Calculated properties

Within PBE, the point defect Fe$_{\mathrm{Mg}}$ in zinc blende MgSe (1 of 27 replaced) is found to have a cell spin magnetic moment of 4 μ_B and a maximum atom-resolved spin moment of 3.481 μ_B.
GaScAl$_2$O$_6$ (gallium scandium aluminum oxide) (R3, rhombohedral) was studied in SevenNet-0 (machine-learned potential), where its Hill-averaged shear modulus G$_H$ equals 94.60 GPa, its Young's modulus (Voigt–Reuss–Hill average) equals 246.0 GPa, its single-crystal elastic constant C11 equals 356.9 GPa, its single-crystal elastic constant C12 equals 160.8 GPa, its single-crystal elastic constant C13 equals 121.8 GPa and its single-crystal elastic constant C33 equals 330.1 GPa.